crystal & symmetry & method & remark & net magnetization [μB/atom] \\
\hline
Nd2Pt2O7 & Fd-3m & DFT-r2SCAN & 4f moments left out & 0.00 \\
Mg$_{2}$Se$_{4}$Si & Pnma, #62 & DFT-r2SCAN & - & 0.00 \\
AlZn$_{2}$Zr$_{2}$ & Cmmm, #65 & DFT-r2SCAN & - & 0.00 \\
O$_{3}$RuY & Pnma, #62 & DFT-r2SCAN & - & 0.00 \\
KCu2S3 & Cmcm & DFT-r2SCAN & - & 0.00 \\
Au$_{2}$OY$_{4}$ & I4/mmm, #139 & DFT-r2SCAN & - & 0.00 \\
B$_{2}$O$_{4}$V & C2/c, #15 & r²SCAN+U & - & 0.00 \\
Au$_{2}$Rb$_{6}$Se & Immm, #71 & r²SCAN+rVV10 & the magnetic order is undecided & 0.14 \\
InRbTe$_{2}$ & R-3m, #166 & r²SCAN+rVV10 & - & 0.00 \\
Ag$_{3}$F$_{6}$Ni & P2$_{1}$/c, #14 & r²SCANh & - & 0.10 \\
HfIrSn & P-62m & DFT-r2SCAN & - & 0.00 \\
As$_{2}$LuNi$_{4}$ & P4$_{2}$/mnm, #136 & DFT-r2SCAN & - & 0.00 \\